First-principles data

GGA-PBEsol run on interstitial N at the Σ5 (310)[001] symmetric tilt grain boundary in bcc Mo, one N atom per 0.31 nm² of boundary, pulled along its normal at 0 K with the lateral lattice held, 52-site bicrystal 5.2 Å across at its narrowest with boundaries 13 Å apart, strain counted from the clean bicrystal's length, tension positive finished: normal stress σ_n (ε = 0%) = -3.0 GPa, normal stress σ_n (ε = 3%) = 9.5 GPa, normal stress σ_n (ε = 6%) = 19.2 GPa
harmonic transition-state theory on r²SCAN+rVV10//rev-vdW-DF2 run on reaction Rh(EtCp)(chd)* → Rh(cyclo[CH2CHCHCHCHCH])(EtCp)* + H* on Rh(111) precovered with 10.2 H per nm², 1.57 nm² cell, chd: 1,3-cyclohexadiene (remark: the same calculation in rev-vdW-DF2 missed its lab check on clean surfaces' barriers; any barrier to entering the layer is left out; the slab's lower magnetic state isn't used; may be too fast, as any rise to the separated fragments isn't counted) finished: log10 of the reactive sticking coefficient at 300 °C, neglecting site blocking by the layer = 0.0
transition-state theory on HSE06-D3(BJ)//r²SCAN+rVV10 run on (001)-(2×1) surface of Ge, clean away from the reaction site, reaction AlCl2* → AlCl* + Cl* (decomposition of an adsorbed fragment; the group's Cl moves to a surface Ge atom that is bonded to its site, and its Al atom bonds to a surface Ge atom that is two bonds from its site) at neighbouring atoms of two dimers in one row (Ge-AlCl2 and Ge-Cl), 2.56 nm² cell (remark: r2SCAN+rVV10 missed its lab check on barriers; a higher saddle may lie on the way; a state with two lone dangling bonds may have a lower, spin-polarized form; the surface rearranged as it relaxed) finished: log10 of the rate constant in s⁻¹ at 300 °C = 1.4, log10 of the rate constant in s⁻¹ at 400 °C = 3.1, log10 of the rate constant in s⁻¹ at 500 °C = 4.3
HSE06 on r²SCAN geometries run on amorphous indium gallium oxide with an atomic In:Ga ratio of 1:2, Ga atom (bonded to 5 O; 3.77 Å from the defect) at an O vacancy holding one H (charge -1; as H on metal; the missing O was bonded to 3 In and 1 Ga; nearest metals Ga at 1.8 Å, In at 2.2 Å, In at 2.4 Å, In at 2.7 Å and Ga at 2.8 Å) (remark: such values missed their lab check; a learned potential made the glass; metals trap two of the electrons, and in HSE06 such forms are almost never as stable as charge +1; includes a lasting rearrangement of the glass) finished: NQCC C_Q for Ga-71 = -10.1 MHz
DFT-LDA run on perovskite BaZrO3 with 1 substitutional In_Zr and 1 interstitial H in 8 formula units, lowest arrangement found, stress-free, space group Pm, pseudocubic axes a ≤ b ≤ c (remark: not checked against measurements) finished: cell parameter a = 4.127 Å, b-axis length = 4.159 Å, c-axis lattice constant = 4.178 Å, V/f.u. = 71.71 Å3, mean interoctahedral B–X–B bond angle = 169.8 °, largest deviation of α, β or γ from 90° = 0.4 °
rev-vdW-DF2//r²SCAN+rVV10 run on (0001) surface of β-Si3N4 terminated by NH2 (6.0 nm⁻²) and NH (6.0 nm⁻²), etch step (*N)2Si(OH)2 + H2O(g) + H2O(g) → (*N)Si(OH)3 + *NH + H2O(g) (H2O breaking the Si-N back bond, with a second H2O as the proton's relay; once the site has reacted with 1 H2O; the site also has a dative bond to *NH2), 1.50 nm² cell (remark: not checked against measurements) finished: combined adsorption energy E_ads of both molecules in the pre-reaction complex (negative if favourable) = -1.10 eV
r²SCAN+rVV10 run on an antiparallel bilayer of GaSe-type AlS on GaS sliding from AbbA BaaB to AbbA CbbC stacking, sites lettered from the bottom, anions in capitals, strained to a common lattice (remark: not checked against measurements) finished: per-cell sliding energy barrier out of AbbA BaaB stacking = 13.70 meV per unit cell, sliding barrier per area (out of AbbA BaaB stacking) = 1.243 meV/Å², ΔE_slide from AbbA CbbC stacking = 9.95 meV per unit cell
PW6B95-D3(BJ)//ωB97X-D3(BJ) run on gas-phase oxidative addition Mo(EtCp)2 + NH3 → MoH(EtCp)2(NH2) (remark: the same calculation in ωB97M-V missed its lab check on activation energies) finished: ΔH‡(298 K) relative to separated reactants on the triplet surface = 152.4 kJ mol⁻¹
r²SCAN with HSE06 band edges run on MgZn7Se8 (F-43m), N on Se's site, an ordered alloy, on the 16e site with 3 Zn + 1 Mg neighbours at a mean 2.47 Å, with the pure elements as reservoirs (remark: not checked against measurements) finished: defect formation energy at mid-gap = 2.32 eV, defect charge state q (E_F at midgap) = -1 e
PBEsol on HSE06 geometries run on baddeleyite (zirconium(IV) oxide), complex formed by oxygen-site nitrogen and zirconium-site titanium, charge +2, spin 1/2, on the O site with 3 Zr at a mean 2.09 Å, about C1 symmetry, nucleus: Zr with 7 O at 2.02 to 2.29 Å, 3.07 Å from the atom with the most spin (remark: not checked against measurements; the sign means little, as η is near 1) finished: ⁹¹Zr quadrupole coupling constant C_Q = 28.2 MHz
GGA-PBEsol run on cobalt substituted for rhodium at the coincidence interface of RhAl(110) and oxygen-terminated alpha-quartz SiO2(0001), one solute atom per 1.25 nm², matched at 10:6 surface cells, rotated by 0°, SiO2 strained by 0.9% and -1.1% (remark: not checked against measurements; an idealized interface, with no sites tried inside the SiO2; the partner has distorted) finished: solute segregation energy to the energetically preferred site from a substitutional site in bulk RhAl (negative if bound) = -1.07 eV
rev-vdW-DF2 run on single Co adatom on bare Si0.5Ge0.5(100), with buckled dimers (p(2×2)), including any reaction with the surface (remark: the same calculation in r2SCAN+rVV10 missed its lab check; an atom lies within the surface; it reacts with the surface, and a lower structure may well be missing) finished: adatom adsorption energy vs. free atom, sign chosen so that positive means bound = 4.56 eV
r²SCAN on HSE06 geometries run on diamond (carbon), substitutional iron atom, charge +1, spin 1/2, about D2d symmetry, nucleus: Fe with 4 C at 1.75 Å, part of the defect and with the most spin finished: ∫(ρ↑ − ρ↓) dV over the atom's Voronoi cell = 1.076 electrons
HSE run on HfZrO4 (Pc), W on Hf's site next to Y on Hf's site, polar orthorhombic phase, Hf and Zr in alternate (001) planes, charge -1, spin 1, about C1 symmetry, nucleus: O with 1 W at 2.04 Å, 1 Hf at 2.13 Å and 1 Zr at 2.15 Å, 2.04 Å from the atom with the most spin finished: isotropic hyperfine interaction with the oxygen-17 nucleus = 2.04 MHz, anisotropic ¹⁷O hyperfine coupling constant b (A∥ = a + 2b) = 2.41 MHz, quadrupolar coupling constant χ of oxygen-17 = 2.79 MHz, quadrupolar asymmetry parameter η_Q = 0.79, ∫(ρ↑ − ρ↓) dV over the atom's Voronoi cell = 0.078 electrons, PAW-sphere s spin population of the atom = -0.001 electrons
r²SCAN+rVV10 run on individual Co adatom on Cu(100) in the presence of 0.25 ML of coadsorbed Cl (remark: the added element's arrangement is assumed) finished: d_min(adatom–Cl) at the lowest-energy adsorption site = 2.20 Å, vertical distance above the outermost atom of the clean surface, at the minimum-energy site = 0.09 Å, q_Bader at the most stable adsorption site = 0.63 e, magnitude of the adatom's Hirshfeld magnetic moment (spin only) at the lowest-energy site = 1.98 μ_B
r²SCAN on HSE06 geometries run on β-gallium sesquioxide, complex formed by gallium-site zinc and interstitial lithium, charge +1, spin 1/2, on the Ga site with 4 O at a mean 1.84 Å, about C1 symmetry, nucleus: Ga with 4 O at 1.82 to 1.89 Å, 3.24 Å from the atom with the most spin (remark: the isotropic part lacks core polarization; in a test radical the isotropic part was over 25% off the all-electron value) finished: isotropic hyperfine parameter a(⁶⁹Ga) = -39.6 MHz, dipolar hyperfine coupling T(⁶⁹Ga) (A∥ = A_iso + 2T) = -0.69 MHz
r²SCAN+rVV10 run on bilayer of SnSSe (S-Sn-Se from the bottom) on SnSSe (Se-Sn-S from the bottom) midway between AcB CbA and AcB AcB stacking, sites lettered from the bottom, anions in capitals (remark: not checked against measurements) finished: energy above the AcB CbA stacking = 10.92 meV per unit cell, perpendicular distance between facing atomic planes of neighbouring layers = 3.173 Å
r²SCAN with a full core hole run on amorphous InGaZnO_x (In/Ga/Zn molar ratio 1/3/6), O atom (neighbours Ga at 1.84 Å (which has 4 O), Zn at 1.96 Å (4 O), In at 2.16 Å (5 O)), defect-free, quenched sample 7, 1 eV broadening, energy scale calibrated to ZnO's measured peak (remark: such values missed their lab check; a learned potential made the glass) finished: O K-edge absorption threshold (taken at a cross-section of 0.25 Mb) = 531.94 eV, centroid energy of the O K-edge absorption spectrum between 528 and 548 eV = 538.25 eV, O K-edge XAS peak position (1st of 2 peaks) = 533.9 eV, energy position of oxygen K-edge XANES peak 2 of 2 = 536.6 eV
GGA-PBEsol run on wurtzite AlN with Mg on 25% of the cation sites and Hf on 25% of the cation sites, with the dopants filling adjacent basal planes in turn, stress-free, Al24Mg12Hf12N48 cell (remark: not checked against measurements) finished: unit-cell parameter a = 3.270 Å, c-axis lattice parameter = 5.230 Å
harmonic transition-state theory on optB88-vdW//rev-vdW-DF2 run on reaction Ni(dmap)2* → Ni(CH3N(CH3)CH2C(CH3)O)(dmap)* + H* on Ni/Si-terminated NiSi(111) precovered with 2.6 N(CH3)2 per nm², 1.54 nm² cell, dmap: 1-dimethylamino-2-propoxide (remark: the same calculation in rev-vdW-DF2 missed its lab check on clean surfaces' barriers; the layer rearranges into a higher form than its reference, and a lower one may exist; a lower path, on which other bonds change too, may exist; any barrier to entering the layer is left out; may be too fast, as any rise to the separated fragments isn't counted) finished: log10 of the reactive sticking coefficient at 300 °C, neglecting site blocking by the layer = 0.0
RPBE//rev-vdW-DF2 run on decomposition of surface-bound SiH(CH3)3 to surface-bound Si(CH3)3 and H on Ir(111) with 7.8 coadsorbed CH3 per nm², 1.03 nm² cell (remark: the barrier may be too high, as the path starts above the reactants' lowest state; the layer rearranges into a higher form than its reference, and a lower one may exist; the reactant is unbound in this method, so this means little) finished: intrinsic activation energy of the surface step, from the adsorbed reactant = 2.98 eV
PBEsol on HSE06 geometries run on aluminium nitride, complex formed by aluminum-site calcium and nitrogen-site sulfur, charge +1, spin 1/2, about Cs symmetry, nucleus: N with 3 Al at 1.89 to 1.97 Å and 1 Ca at 2.18 Å, with the most spin finished: isotropic part of the nitrogen-14 hyperfine tensor = 15.2 MHz, axial part b of the ¹⁴N hyperfine interaction (A∥ = a_iso + 2b) = 24.5 MHz, ¹⁴N nuclear quadrupole coupling constant = 2.84 MHz, ∫(ρ↑ − ρ↓) dV over the atom's Voronoi cell = 0.518 electrons
RPBE on r²SCAN geometries run on titanium diboride (P6/mmm, No. 191), vacancy-mediated migration of iridium, on Ti's site, paired with a vacancy of Ti (remark: not checked against measurements; may not be converged with the cell's size) finished: E_b(solute–vacancy), with E_b > 0 for attraction = 0.85 eV
r²SCAN run on Ti3SiC2 (P63/mmc), Pd on Si's site finished: Bader charge on Pd = -1.15 e, atomic magnetic moment of palladium = 0 μ_B, Ω_rel = 6.2 Å3, shortest palladium-titanium distance = 2.77 Å, shortest palladium-silicon distance = 2.79 Å